Calculated properties

C15H17NO4 in P-1 by r2SCAN+rVV10 → field gradient Vzz (N) 2.15 ×10²¹ V/m², field gradient's asymmetry (N) 0.46, quadrupole coupling size (N) 1.06 MHz, highest NQR line (N) 0.921 MHz
rhombohedral LaInSe2 in #166 by r2SCAN+rVV10 → hole mass (in the ab plane) 0.42 m_e, hole mass (along c) 0.21 m_e
rhombohedral Ag4MgO6 in #166 by r2SCAN shifted to the HSE06 gap → calculated onset above band gap 0.25 eV, onset of direct absorption at 10 per μm 1.59 eV, direct absorption at 589 nm 7.7 per μm, efficiency of an ideal solar cell 0.5 μm thick by direct absorption 25.7 %
orthorhombic RaDyAgTe3 in #63 by r2SCAN+rVV10 shifted to the HSE06 gap → refractive index at 589 nm (along a) 3.15, refractive index at 589 nm (along b) 3.12, refractive index at 589 nm (along c) 3.16
orthorhombic Pt3SnBi2 in #63 by r2SCAN meta-GGA → colour CIELAB (L*) 86, colour CIELAB (a*) 0.00, colour CIELAB (b*) 8, colour CIELAB (C*) 8
tetragonal Ca2FeAgN in #123 by r2SCAN meta-GGA → energy of formation -0.5 eV per atom
AgBSe2 in Cc by r2SCAN meta-GGA → electron density of states mass 1.4 m_e, effective density of conduction states at 300 K 4.2e+19 per cm³, distance to the next conduction band 1.50 eV, hole mass 0.88 m_e, hole density of states mass 0.95 m_e, effective density of valence states at 300 K 2.3e+19 per cm³
tetragonal Ca2PdPt3Ge4 in #115 by r2SCAN meta-GGA → interband ε2 (0.5 eV) 56, interband ε2 (0.75 eV) 59, interband ε2 (1 eV) 44, interband ε2 (1.25 eV) 30, interband ε2 (1.5 eV) 24, interband ε2 (2 eV) 12
monoclinic Sr2MnSn2O8 in #12 by HSE06 hybrid DFT → calculated band gap 4.2 eV
monoclinic Tl3InO3 in #11 by r2SCAN+rVV10 shifted to the HSE06 gap → onset of direct absorption at 10 per μm 2.38 eV, direct absorption at 589 nm 1.6 per μm
Se2S in C2 by r2SCAN+rVV10 → electron density of states mass 0.64 m_e, effective density of conduction states at 300 K 1.3e+19 per cm³, distance to the next conduction band 0.07 eV, hole mass 0.54 m_e, hole density of states mass 2.4 m_e, effective density of valence states at 300 K 9.4e+19 per cm³
monoclinic V2MoTe6 in #12 by r2SCAN+rVV10 → shear modulus 21.4 GPa, Young's modulus 52.4 GPa, Poisson ratio 0.22, density 6.87 g/cm³, hydrostatic bulk modulus 28.7 GPa, universal anisotropy index 1.9
orthorhombic Cs7Au5O2 in #71 by r2SCAN shifted to the HSE06 gap → refractive index at long wavelengths 2.10, electronic permittivity 4.41, refractive index at 589 nm 2.26, birefringence at long wavelengths 0.047, birefringence at 589 nm 0.137, onset of direct absorption at 1 per μm 2.50 eV
tetragonal SrCdMnF6 in #102 by r2SCAN+U → electron mass (in the ab plane) 0.56 m_e, electron mass (along c) 0.53 m_e
tetragonal CaLa2Cu2 in #127 by r2SCAN meta-GGA → interband ε2 (0.5 eV) 80, interband ε2 (0.75 eV) 50, interband ε2 (1 eV) 36, interband ε2 (1.25 eV) 26, interband ε2 (1.5 eV) 22, interband ε2 (2 eV) 11
ErNiGe in Pnma by r2SCAN meta-GGA → absorption of a small sphere in water (400 to 700 nm) 16 μm²/μm³, absorption of a small sphere in water (700 to 1350 nm) 7.2 μm²/μm³
orthorhombic ZrNb2Sb in #63 by r2SCAN meta-GGA → states at the Fermi level per eV per atom of its element (Zr 4d) 0.72, states at the Fermi level per eV per atom of its element (Nb 4d) 0.62, states at the Fermi level per eV per atom of its element (Sb 5s) 0.013, states at the Fermi level per eV per atom of its element (Sb 5p) 0.11
monoclinic Sc6AsS3 in #11 by r2SCAN meta-GGA → mean Bader basin volume (Sc) 14.9 Å³, mean Bader basin volume (As) 29.9 Å³, mean Bader basin volume (S) 25.9 Å³
AgZr(BO3)2 in C2/c by r2SCAN shifted to the HSE06 gap → refractive index at long wavelengths 2.26, electronic permittivity 5.11, refractive index at 589 nm 2.12, birefringence at long wavelengths 0.565, birefringence at 589 nm 1.387, onset of direct absorption at 1 per μm 1.87 eV
orthorhombic Mg5Pd6Si in #65 by r2SCAN meta-GGA → reflectance (450 nm) 38 %, reflectance (550 nm) 57 %, reflectance (633 nm) 70 %, reflectance (650 nm) 72 %
monoclinic ordered Mg0.5Cd0.5GeO3 in #15 by r2SCAN meta-GGA → energy of formation -2.0 eV per atom
hexagonal KYbP3O9 in #188 by HSE06 hybrid DFT → calculated least direct gap 1.94 eV, calculated band gap with spin-orbit coupling 1.30 eV, calculated least direct gap with spin-orbit coupling 1.30 eV
Na2TlPaTe4 in P2/m by r2SCAN+rVV10 → distance to the next valence band 0.67 eV
CsBrF6 in R-3 by r2SCAN meta-GGA → hole mass (in the ab plane) 12 m_e, hole mass (along c) 22 m_e